{"formula": "BaMgAu4Zn2", "sg": "R-3m", "xc": "DFT-r2SCAN", "E_f [eV/atom]": -0.47}